Computed values

r²SCAN on r²SCAN+rVV10 geometries predicts that a surface Ru atom (bonded to 9 Ru, and to Cl and Hf of the adsorbate; level with the adsorbate-free surface's top heavy atom) beside reacted HfCp2Cl2 (split into C10H10ClHf (on Ru) and Cl (on Ru)) on bare Ru(0001) (coverage 0.99 per nm²) (remark: other products may be lower) has a Bader charge on Ru in the ground state of 0.03 e and a QTAIM charge of Ru in the presence of the core hole, including the hole's charge of -0.24 e.

r²SCAN on r²SCAN+rVV10 geometries predicts that a surface Ru atom (bonded to 6 Al and 4 Ru, and to 2 C of the adsorbate; 0.2 Å above the adsorbate-free surface's top heavy atom) beside intact adsorbed Mo(CO)6 on bare RuAl (110) substrate (coverage 1.00 × 10¹⁴ cm⁻²) (remark: at best metastable, as a reacted form is lower) has a Bader charge on Ru in the ground state of -1.09 e and a QTAIM charge of Ru in the presence of the core hole, including the hole's charge of -1.06 e.